Simulation summary

compound & space group & case & theory & remark & calculated bandgap [eV] & observed \\
\hline
ZrTa2NbN4 (zirconium tantalum niobium nitride) & P-6m2 & - & HISS & - & 0.00 & - \\
MoRu2Al intermetallic & P4/mmm & (110) face, 4.2 Å film & PBEsol & - & 0.00 & - \\
Zr4CoNi3Si4 (zirconium cobalt nickel silicide) & Pm & - & PBEsol & - & 0.00 & - \\
Cd3SSe2 & Cc & (010) surface, 19.1 Å film & HISS & - & 2.32 & - \\
TaGa2Al intermetallic & I4/mmm & (100) face, 3.8 Å film & HSE03 & - & 0.00 & - \\
Ge4Si(100) surface & C2/m & 11.5 Å film, hydrogen-capped & r2SCAN & - & 1.26 & bulk Ge0.8Si0.2 (alloy, Fd-3m): band gap = 0.86 eV (single crystal) \\
Nb3Mo2Ru intermetallic & - & slab model of the (010) surface, about 14 Å thick ({110} on the underlying cubic axes), with Pt for the outermost Ru & LDA & - & 0.00 & - \\
BaCoGe (barium cobalt germanide) & P4/nmm & - & HSEsol & - & 0.00 & - \\
IrZn8 intermetallic & - & slab model of the (100) surface, about 8 Å thick ({110} on the underlying cubic axes), with Ag for the outermost Zn & HSE06 & - & 0.00 & - \\
Co2NiSi3 (cobalt nickel silicide) & - & slab model of the (11-20) surface, about 8 Å thick ({110} on the underlying cubic axes), with Pd for the outermost Co & r2SCAN & - & 0.00 & - \\
NiGaF6 (nickel gallium fluoride) & R-3 & (10-10) face, 5.6 Å film & HSE06 & - & 3.22 & - \\
MnAsSe2S2 & P-1 & - & PBEsol+DMFT & - & 0.00 & - \\
SrCaGe (strontium calcium germanide) & P-62m & (10-10) face, 6.9 Å film & r2SCAN & - & 0.00 & - \\
Y4BiTe3 (yttrium bismuth telluride) & Cmmm & - & HSEsol+SOC & - & 0.00 & - \\
In2GaAlTe4 (indium gallium aluminum telluride) & I-42m & (100) face, 12.4 Å film & HISS & - & 0.68 & - \\
Na(111) surface & Im-3m & 14.5 Å film & r²SCAN+D3(BJ) & - & 0.00 & bulk Na (bcc, Im-3m): band gap = 0 eV (a metal, no gap) \\
Pt2S3Se & C2/m & two-dimensional (2D) nanosheet, 2 layers & HSE06+D3 & - & 1.78 & - \\
Ca2BiF (calcium bismuth fluoride) & P4/nmm & (100) face, 11.6 Å film & r2SCAN & - & 0.96 & - \\
Ti4AuGa3 intermetallic & P4/mmm & - & PBEsol+DMFT & - & 0.00 & - \\
MnFeAl2 & Cmcm & (110) surface, 8.1 Å film & HSE06 & - & 0.00 & - \\
Au6In3Sb2 (gold indium antimonide) & P21/c & (001) face, 9.8 Å film & HSE06 & - & 0.00 & - \\
HfZrSnSe6 (hafnium zirconium tin selenide) & R3 & two-dimensional (2D) nanosheet, 2 layers & PBEsol & doubtful: the gap is so narrow that the bands may be crossed or inverted & 0.11 & - \\
TaMo5 & P-3m1 & (11-20) surface, 4.5 Å film & r2SCAN & - & 0.00 & - \\
MnNi5 & - & (10-10) film, about 7 Å thick ({11-20} on the underlying hexagonal axes) & HISS & - & 0.00 & - \\